Simulation summary

| formula | space group | case | functional | remark | highest phonon wavenumber at q = 0 (without LO–TO splitting) [1/cm] | experimental value |
|---|---|---|---|---|---|---|
| rhombohedral KClF6 | R-3 | +2.25% [11-20] uniaxial strain, lateral dimensions fixed | PBEsol | without LO-TO splitting | 584 | - |
| rhombohedral Mg2HgZn2Se5 | R3m | - | PET-OMat-S+D3(BJ) (machine-learned potential) | without LO-TO splitting | 328 | - |
| VWP2 | Imm2 | - | PBEsol | without LO-TO splitting | 432 | - |
| Zr2Pd3Ag | P4mm | - | MACE-MPA-0 (machine-learned potential) | without LO-TO splitting | 184 | - |
| orthorhombic In3GaP3As | Amm2 | - | PBEsol | without LO-TO splitting | 331 | - |
| zinc-blende AlP | F-43m | -3% biaxial strain in the (111) plane | PBEsol | without LO-TO splitting | 457 | unstrained AlP (zincblende, F-43m): zone-centre TO phonon = 440 cm⁻¹ |
| PdAu4Sn | C2/m | +1.5% biaxial strain in the (010) plane | r²SCAN | without LO-TO splitting | 137 | - |
| tetragonal LaSc2Cu | P4mm | - | r²SCAN | without LO-TO splitting | 197 | - |